Calculated properties

compound; system; theory; remark; result
[Ir(NH3)3(H2O)3]^3+ + NH3 <=> [Ir(NH3)4(H2O)2]^3+ + H2O (aqueous); -; ωB97M-V/SMD//B3LYP-D4 with 12 explicit outer waters plus a DLPNO-CCSD(T) correction found without them; "the same calculation in ωB97M-V/SMD missed its lab check; the method's mean absolute error on like measurements is 2.3 log units"; log10 K_assoc at T = 25 °C 9.4
aqueous-phase conversion of [Fe(H2O)6]³⁺ to [FeF(H2O)5]²⁺ by coordination of F⁻ and loss of H2O; -; PBE0-D3(BJ)/SMD//B3LYP-D4 with 12 explicit outer waters; "the same calculation in ωB97M-V/SMD missed its lab check; the method's mean absolute error on like measurements is 2.2 log units"; log10 K_assoc at T = 25 °C 3.1
the aqueous equilibrium [Bi(NH3)3(H2O)3]³⁺ + NH3 + H2O ⇌ [Bi(NH3)4(H2O)4]³⁺; -; PBE0-D3(BJ)/SMD//B3LYP-D4 with no outer waters; "the same calculation in ωB97M-V/SMD missed its lab check; the method's mean absolute error on like measurements is 8.8 log units"; log10 K_assoc at T = 25 °C 2.9
the aqueous equilibrium [Zn(HO2)(H2O)5]⁺ + HO2⁻ ⇌ [Zn(HO2)2(H2O)3] + 2 H2O; ligand, in any protonation state: peroxide; ωB97M-V/SMD//B3LYP-D4 with 12 explicit outer waters; "this method missed its lab check; the method's mean absolute error on like measurements is 1.8 log units"; "log10 K_assoc at T = 25 °C 2.0; ΔrG⦵(25 °C) -11.3 kJ mol⁻¹"
[Cu(C2H3N3)(H2O)2]⁺(aq) + C2H3N3(aq) ⇌ [Cu(C2H3N3)2]⁺(aq) + 2 H2O; ligand, in any protonation state: 1,2,4-triazole; ωB97M-V/SMD//B3LYP-D4 with no outer waters; "this method missed its lab check; the method's mean absolute error on like measurements is 8.1 log units"; "log10 K_assoc at T = 25 °C 4.5; ΔrG⦵(25 °C) -25.6 kJ mol⁻¹"
binding of C6H4O2²⁻ to [Bi(H2O)8]³⁺ in water to give [Bi(C6H4O2)(H2O)3]⁺ and 5 H2O; ligand, in any protonation state: catecholate; ωB97M-V/SMD//B3LYP-D4 with no outer waters; "this method missed its lab check; the method's mean absolute error on like measurements is 8.1 log units"; "log10 K_assoc at T = 25 °C 43.4; ΔrG⦵(25 °C) -247.6 kJ mol⁻¹"
reaction [Au(H2O)4]³⁺ + C2H2N3⁻ ⇌ [Au(C2H3N3)(OH)(H2O)2]²⁺ + H2O in aqueous solution; ligand, in any protonation state: 1,2,4-triazole; DLPNO-CCSD(T)/CBS//B3LYP-D4 plus ωB97M-V/SMD solvation with no outer waters; "the same calculation in ωB97M-V/SMD missed its lab check; the method's mean absolute error on like measurements is 9.5 log units"; log10 K_assoc at T = 25 °C 49.0
binding of C2H6O7P2²⁻ to [Ga(H2O)6]³⁺ in water to give [Ga(C2H6O7P2)(H2O)4]⁺ and 2 H2O; ligand, in any protonation state: 1-hydroxyethane-1,1-diphosphonate; r2SCAN-D4/SMD//B3LYP-D4 with 12 explicit outer waters; "the same calculation in ωB97M-V/SMD missed its lab check; the method's mean absolute error on like measurements is 1.9 log units"; log10 K_assoc at T = 25 °C 8.1
the aqueous equilibrium [Cr(H2O)6]³⁺ + C5H7O2⁻ ⇌ [Cr(C5H7O2)(H2O)4]²⁺ + 2 H2O; ligand, in any protonation state: acetylacetonate; ωB97M-V/C-PCM//B3LYP-D4 with no outer waters; the same calculation in ωB97M-V/SMD missed its lab check; log10 K_assoc at T = 25 °C 37.1
binding of Cl⁻ to [PbCl2(H2O)] in water to give [PbCl3]⁻ and H2O; -; PBE0-D3(BJ)/SMD//B3LYP-D4 with no outer waters; "the same calculation in ωB97M-V/SMD missed its lab check; the method's mean absolute error on like measurements is 8.8 log units"; log10 K_assoc at T = 25 °C 7.5
reaction [Au(H2O)4]³⁺ + C5H7O2⁻ ⇌ [Au(C5H7O2)(H2O)3]²⁺ + H2O in aqueous solution; ligand, in any protonation state: acetylacetonate; ωB97M-V/SMD//B3LYP-D4 with no outer waters; "this method missed its lab check; the method's mean absolute error on like measurements is 8.1 log units; a structure keeps a stray imaginary mode"; "log10 K_assoc at T = 25 °C 48.1; ΔrG⦵(25 °C) -274.4 kJ mol⁻¹"
aqueous-phase ligand substitution [Pb(H2O)6]²⁺ + C4H4O6²⁻ → [Pb(C4H4O6)(H2O)2] + 4 H2O; ligand, in any protonation state: L-tartrate; PBE0-D3(BJ)/SMD//B3LYP-D4 with 12 explicit outer waters; "the same calculation in ωB97M-V/SMD missed its lab check; the method's mean absolute error on like measurements is 2.2 log units"; log10 K_assoc at T = 25 °C 6.5
[Cu(H2O)4]⁺(aq) + C3H10N2(aq) ⇌ [Cu(C3H10N2)(H2O)]⁺(aq) + 3 H2O; ligand, in any protonation state: 1,3-diaminopropane; PBE0-D3(BJ)/SMD//B3LYP-D4 with no outer waters; "the same calculation in ωB97M-V/SMD missed its lab check; the method's mean absolute error on like measurements is 8.8 log units"; log10 K_assoc at T = 25 °C 13.5
aqueous-phase ligand substitution [Ca(H2O)9]²⁺ + HPO4²⁻ → [Ca(HPO4)(H2O)7] + 2 H2O; ligand, in any protonation state: phosphate; ωB97M-V/SMD//B3LYP-D4 with no outer waters; "this method missed its lab check; the method's mean absolute error on like measurements is 8.1 log units"; "log10 K_assoc at T = 25 °C 11.6; ΔrG⦵(25 °C) -66.5 kJ mol⁻¹"
binding of F⁻ to [SnF4(H2O)2] in water to give [SnF5(H2O)]⁻ and H2O; -; r2SCAN-D4/SMD//B3LYP-D4 with 12 explicit outer waters; "the same calculation in ωB97M-V/SMD missed its lab check; the method's mean absolute error on like measurements is 1.9 log units"; log10 K_assoc at T = 25 °C 3.4
the aqueous equilibrium [Sc(HO2)2(H2O)4]⁺ + HO2⁻ ⇌ [Sc(HO2)3(H2O)3] + H2O; ligand, in any protonation state: peroxide; LC-ωPBE-D3(BJ)/SMD//B3LYP-D4 with no outer waters; "the same calculation in ωB97M-V/SMD missed its lab check; the method's mean absolute error on like measurements is 8.8 log units"; log10 K_assoc at T = 25 °C 10.0
reaction of [Zn(H3SiO4)(H2O)5]⁺ with H3SiO4⁻ in water yielding dissolved [Zn(H3SiO4)2(H2O)3] plus 2 H2O; ligand, in any protonation state: silicate; LC-ωPBE-D3(BJ)/SMD//B3LYP-D4 with no outer waters; "the same calculation in ωB97M-V/SMD missed its lab check; the method's mean absolute error on like measurements is 8.8 log units"; log10 K_assoc at T = 25 °C 10.4
reaction [Cd(H2O)7]²⁺ + F⁻ ⇌ [CdF(H2O)5]⁺ + 2 H2O in aqueous solution; -; PBE0-D3(BJ)/SMD//B3LYP-D4 with 12 explicit outer waters; "the same calculation in ωB97M-V/SMD missed its lab check; the method's mean absolute error on like measurements is 2.2 log units"; log10 K_assoc at T = 25 °C 3.6
reaction of [Hg(H2O)6]²⁺ with NO3⁻ in water to give [Hg(NO3)(H2O)5]⁺ and H2O; ligand, in any protonation state: nitrate; LC-ωPBE-D3(BJ)/SMD//B3LYP-D4 with no outer waters; "the same calculation in ωB97M-V/SMD missed its lab check; the method's mean absolute error on like measurements is 8.8 log units"; log10 K_assoc at T = 25 °C 0.8
reaction [Fe(H2O)6]³⁺ + HS⁻ ⇌ [Fe(HS)(H2O)5]²⁺ + H2O in aqueous solution; ligand, in any protonation state: sulfide; PBE0-D3(BJ)/SMD//B3LYP-D4 with no outer waters; "the same calculation in ωB97M-V/SMD missed its lab check; the method's mean absolute error on like measurements is 8.8 log units"; log10 K_assoc at T = 25 °C 23.6
the aqueous equilibrium [Fe(H2O)6]³⁺ + C6H4N3⁻ ⇌ [Fe(C6H5N3)(OH)(H2O)4]²⁺ + H2O; ligand, in any protonation state: benzotriazole; ωB97M-V/SMD//B3LYP-D4 with 12 explicit outer waters; "this method missed its lab check; the method's mean absolute error on like measurements is 1.8 log units; a structure keeps a stray imaginary mode"; "log10 K_assoc at T = 25 °C 6.9; ΔrG⦵(25 °C) -39.1 kJ mol⁻¹"
aqueous-phase ligand substitution [Sr(H2O)9]²⁺ + C4H4O6²⁻ → [Sr(C4H4O6)(H2O)6] + 3 H2O; ligand, in any protonation state: L-tartrate; PBE0-D3(BJ)/SMD//B3LYP-D4 with 12 explicit outer waters; "the same calculation in ωB97M-V/SMD missed its lab check; the method's mean absolute error on like measurements is 2.2 log units"; log10 K_assoc at T = 25 °C 2.4
reaction [Ru(H2O)6]³⁺ + C2H2N3⁻ ⇌ [Ru(C2H3N3)(OH)(H2O)4]²⁺ + H2O in aqueous solution; ligand, in any protonation state: 1,2,4-triazole; PBE0-D3(BJ)/SMD//B3LYP-D4 with 12 explicit outer waters; "the same calculation in ωB97M-V/SMD missed its lab check; the method's mean absolute error on like measurements is 2.2 log units"; log10 K_assoc at T = 25 °C 18.4
aqueous equilibrium [Ni(H2O)6]²⁺ + C2H4O7P2⁴⁻ ⇌ [Ni(C2H4O7P2)(H2O)4]²⁻ + 2 H2O; ligand, in any protonation state: 1-hydroxyethane-1,1-diphosphonate; ωB97M-V/SMD//B3LYP-D4 with no outer waters; "this method missed its lab check; the method's mean absolute error on like measurements is 8.1 log units"; "log10 K_assoc at T = 25 °C 29.6; ΔrG⦵(25 °C) -168.8 kJ mol⁻¹"